Simulation summary

- GaIr2YSi [P4/nmm]: DFT-r2SCAN DOS near E_F (about ±0.4 eV) 0.486 states/eV per atom
- Ti3As [I-4], Ge_As center, 12.5% Ge: DFT-HSE06 DOS near E_F (about ±0.4 eV) 0.479 states/eV per atom
- Ti2Ir2CoCuAl2 [P-4m2], neutral Ir vacancy (site 2 of 2), 32-atom cell: DFT-PBEsol DOS near E_F (about ±0.4 eV) 0.590 states/eV per atom, spin polarization around the Fermi energy 14.65 %, total spin moment per cell 3.943 μB, maximum spin magnetic moment on a single atom 1.085 μB
- ordered SrMg0.25Zn0.75 [Pmm2], Hf_Sr center (next to 2 Mg and 5 Zn), 1 in 16: r2SCAN+SOC DOS near E_F (about ±0.4 eV) 0.818 states/eV per atom
- Pb2Ru [I4/mcm]: DFT-HSE06 DOS near E_F (about ±0.4 eV) 0.551 states/eV per atom, modulus of rigidity (Hill average) 45.47 GPa, E_Hill 119.1 GPa, elastic modulus C11 180.8 GPa, elastic modulus C12 77.05 GPa, elastic modulus C13 64.32 GPa
- Ca3LaAl8 [R3m], neutral Al vacancy (site 4 of 4), 48-atom cell: HSE12s DOS near E_F (about ±0.4 eV) 0.434 states/eV per atom
- Sc2AsTe [R-3m]: DFT (LDA) DOS near E_F (about ±0.4 eV) 0.473 states/eV per atom
- IrSrBN [P4/nmm]: vdW-DF-C09 DOS near E_F (about ±0.4 eV) 0.431 states/eV per atom